- AsAu2PZr (Pmmn): PET-MAD, harmonic, on a structure that the potential relaxed and DFT didn't lowest optical phonon at Γ (negative if imaginary) by a learned potential 5 cm⁻¹, highest phonon at Γ without the LO shift by a learned potential 328 cm⁻¹, lowest phonon among the waves that double the cell (negative if imaginary) by a learned potential 2 cm⁻¹, most imaginary phonon (negative, or 0 if there is none) by a learned potential 0 cm⁻¹, top of the phonon spectrum by a learned potential 328 cm⁻¹, mean phonon frequency by a learned potential 148 cm⁻¹
- Au3Bi2CsRb2 (R-3m): r2SCAN formation energy -0.47 eV/atom